Simulation summary

tetragonal Ag2CdGeS4 (I-4), +2.25% biaxial strain in the (001) plane
functional: HSE06
average volume per atom: 23.6 A^3/atom

CdAlAsO (Pca21)
functional: MACE-MPA-0+D3(BJ) (machine-learned potential)
K_0: 82 GPa

tetragonal WIr (I4_1/amd)
functional: r2SCAN+rVV10
D(E) averaged from about 0.2 eV below to about 0.2 eV above E_F: 0.742 states/eV per atom
avg. Fermi velocity v_F: 5.097 10⁵ m/s

monoclinic CaAs2S3O (Cm)
functional: DD-RSH-CAM
calculated minimum vertical band gap: 2.272 eV